Calculated properties

[DFT (PBEsol)] rhombohedral Ba2Mg3Al [R-3m]: electronic density of states near the Fermi level (within about 0.4 eV) = 0.807 states/eV per atom
[AM05] monoclinic NiAuSn6 [C2/m] (remark: doubtful): electronic density of states near the Fermi level (within about 0.4 eV) = 0.472 states/eV per atom
[HSE06 hybrid DFT] hexagonal Zr4C2SbS [P-6m2], Hf_Zr (site 1 of 2), 1 out of 16: electronic density of states near the Fermi level (within about 0.4 eV) = 0.307 states/eV per atom
[DFT-LDA] cubic Rb2NaRuF6 [Fm-3m], neutral Cu_i, 30-atom simulation cell: electronic density of states near the Fermi level (within about 0.4 eV) = 0.525 states/eV per atom, spin polarisation of the electronic states near the Fermi level = -43.24 %, total spin magnetic moment of the cell = 1.825 μB, largest local magnetic moment (spin contribution) = 0.569 μB
[r2SCAN meta-GGA] trigonal YNiSn [P31m], neutral V_Ni (next to 6 Sn and 3 Y), 27-atom simulation cell: electronic density of states near the Fermi level (within about 0.4 eV) = 0.492 states/eV per atom
[HSE06 hybrid DFT] BaPdSbO6 [P312]: electronic density of states near the Fermi level (within about 0.4 eV) = 0.424 states/eV per atom
[GAM] trigonal TaW3Mo2N6 [P3m1]: electronic density of states near the Fermi level (within about 0.4 eV) = 0.677 states/eV per atom
[r2SCAN+SOC] hexagonal BaCuAs [P6_3/mmc], neutral F_i, 24-atom simulation cell: electronic density of states near the Fermi level (within about 0.4 eV) = 0.187 states/eV per atom
[r2SCAN meta-GGA] Ti4VO8 [C2/m], Mn substituting for Ti (site 3 of 3), 1 in 8 (remark: doubtful: the run may have ended in a false, metastable or unconverged electronic or spin state): electronic density of states near the Fermi level (within about 0.4 eV) = 0.343 states/eV per atom, spin polarisation of the electronic states near the Fermi level = 9.19 %, total spin magnetic moment of the cell = 4.739 μB, largest local magnetic moment (spin contribution) = 2.051 μB
[HSE06 hybrid DFT] C15 TaV2 [Fd-3m], Ru substituting for V, 1 in 16: electronic density of states near the Fermi level (within about 0.4 eV) = 0.829 states/eV per atom
[r2SCAN meta-GGA] ThSi2-type YSi2 [I41/amd]: electronic density of states near the Fermi level (within about 0.4 eV) = 0.382 states/eV per atom
[r2SCAN meta-GGA] Mg5Y6Bi [Immm]: electronic density of states near the Fermi level (within about 0.4 eV) = 0.750 states/eV per atom
[HSE12] Sc2AuAg3 [P4mm]: electronic density of states near the Fermi level (within about 0.4 eV) = 0.283 states/eV per atom
[r2SCAN+SOC] orthorhombic GaB4P4Sb [Imm2], neutral V_B (site 3 of 4), 50-atom simulation cell: electronic density of states near the Fermi level (within about 0.4 eV) = 0.130 states/eV per atom
[DFT (PBEsol)] orthorhombic Ca2CuO3 [Immm], Mg_Cu, 1 out of 5: electronic density of states near the Fermi level (within about 0.4 eV) = 0.129 states/eV per atom
[DFT (PBEsol)] Heusler NbRu2Al, Si_Al, 1 out of 8: electronic density of states near the Fermi level (within about 0.4 eV) = 0.248 states/eV per atom
[HISS] trigonal In2AlN2As [P3m1]: electronic density of states near the Fermi level (within about 0.4 eV) = 0.050 states/eV per atom
[r2SCAN+SOC] tetragonal La6AlBi [P4/mmm], Ga_Al, 1 out of 4: electronic density of states near the Fermi level (within about 0.4 eV) = 1.175 states/eV per atom
[DFT-LDA] Chevrel-phase Mo6BiSe8: electronic density of states near the Fermi level (within about 0.4 eV) = 0.427 states/eV per atom
[DFT (PBEsol)] triclinic Hf3Zr3CN3 [P1], neutral Hf_Zr (next to 2 C and 4 N), 30-atom simulation cell: electronic density of states near the Fermi level (within about 0.4 eV) = 0.543 states/eV per atom
[vdW-DF-cx] Nb6RuIn [Pm-3], Ir substituting for Ru, 1 in 4: electronic density of states near the Fermi level (within about 0.4 eV) = 0.840 states/eV per atom
[DFT (PBEsol)] cubic Y2NiZn [Fm-3m], Cu_Ni, 12.5% Cu-doped: electronic density of states near the Fermi level (within about 0.4 eV) = 0.726 states/eV per atom
[SG4] orthorhombic La2Ru5Si4 [Fmmm], neutral Si_i, 33-atom simulation cell (remark: doubtful: the average over energy may be far from the value at the Fermi level itself, and can even change the other way): electronic density of states near the Fermi level (within about 0.4 eV) = 0.374 states/eV per atom
[r2SCAN meta-GGA] trigonal Hf2ZrTaFe8 [P3m1]: electronic density of states near the Fermi level (within about 0.4 eV) = 0.595 states/eV per atom, spin polarisation of the electronic states near the Fermi level = 8.94 %, largest local magnetic moment (spin contribution) = 2.596 μB